Simulation summary

compound, symmetry, system, method, remark, energy relative to the P-3m1 order with 0% unlike pairs [meV/atom]
scandium titanium lead nitride (ScTiPbN), "P-3m1, #164", P-3m1 order with 17% unlike pairs, HSE06, doubtful: it includes the strain energy of another functional's geometry, 10.35